[evGW@r2SCAN] stannite Cu2CdSiTe4 (I-42m): theoretical direct band gap = 1.038 eV
[DFT-PBEsol] Ni2AgGa (I4/mmm): E_form = -0.12 eV/atom
[N12] AlB2-type vanadium diboride (P6/mmm): lowest q = 0 optical phonon frequency ν_opt (minus sign if imaginary) = 497.3 cm^-1
[DFT-HSE06] HfTiMnRh (P4mm): bulk elastic modulus = 194 GPa
[r2SCAN+rVV10] RbNaLiP (R3m), at the lattice parameters of RbNaLiAs: theoretical direct band gap = 0.366 eV
[GFN1-xTB (tight binding)] Si7C (Pmm2), ε = -2.4% along [100], all other strain components zero: total energy per atom referenced to zero strain = 6.300 meV/atom, σ_uniaxial (tensile > 0) = -4.380 GPa
[r2SCAN+rVV10] Mg2CuGa3 (Pmm2): density of states within about 0.2 eV of the Fermi energy = 0.300 states/eV per atom
[DFT-HSE06] Li4AuBr5 (R3m): theoretical energy gap = 2.58 eV
[DFT-PBEsol] Mg3Cu2Se5 (R-3m): average volume per atom = 18.7 Å³/atom
[DFT-HSE06] CuNiGe4 (R-3m) (remark: without LO-TO splitting): top zone-centre optical mode = 211 cm^-1
[HISS] LaNi2Si (R-3m): lowest q = 0 optical phonon frequency ν_opt (minus sign if imaginary) = 85.91 cm^-1
[DFT-HSE06] IrAlS (Pmn2_1), at the lattice parameters of IrGaS: theoretical direct band gap = 1.592 eV
[r2SCAN+SOC] Mg2TaN3 (C2/m) (remark: doubtful: it includes the strain energy of another functional's geometry): E_form = -1.32 eV/atom
[DFT-HSE06] ordered AlP0.875As0.125 (R3m): theoretical energy gap = 1.96 eV
[PET-OMat-S (machine-learned potential)] CoRhPt4Al6 (I4/mmm): lowest q = 0 optical phonon frequency ν_opt (minus sign if imaginary) = 47.47 cm^-1
[HISS+SOC] RbKGaF5 (Pmmm): theoretical energy gap = 9.13 eV